DFT results

OH-terminated a-Al2O3, reconstructed, then dosed with HF at 5.4 nm⁻², recoil ejection of AlF2 from the surface, kick along the outward normal to the group AlF2 as a whole, which has 2 Al-O and 1 Al-F bonds to the surface and whose Al lies 1.29 Å below the highest atom, 1.11 nm² cell at 0 K; r²SCAN molecular dynamics (remark: not checked against measurements; may be off, as the trajectory didn't conserve energy well; a weaker kick sends it skimming sideways, and might free it in the end; a learned potential made the glass; the threshold for a recoil of one of its atoms alone could be quite different); recoil ejection threshold for Al leaving as AlF3(OH2): 9.85 eV
initially bare Si(100), with buckled dimers (p(2×2)), then modified (added HBr: 5.1 per nm²), recoil ejection of H from the surface, kick along the outward normal to the H atom, which has 1 H-Si bond to the surface and lies 1.07 Å below the highest atom, 1.18 nm² cell at 0 K; r²SCAN molecular dynamics (remark: this method missed its lab check on differences between elements' cohesive energies); minimum recoil kinetic energy needed to escape the surface: 3.83 eV; threshold recoil energy normalized to the frozen-atom removal energy: 1.07
rearranged form of bare monoclinic HfO2(001), then modified (O replaced by 2 Br: 2.8 per nm²), recoil ejection of HfBr from the surface, kick along the outward normal to the group HfBr as a whole, which has 3 Hf-O and 1 Hf-Br bonds to the surface and whose Hf lies 2.47 Å below the highest atom, 1.06 nm² cell at 0 K; r²SCAN molecular dynamics (remark: not checked against measurements; may be off, as the trajectory didn't conserve energy well; a weaker kick sends it skimming sideways, and might free it in the end; the threshold for a recoil of one of its atoms alone could be quite different); recoil ejection threshold for Hf leaving as HfBr2O: 14.4 eV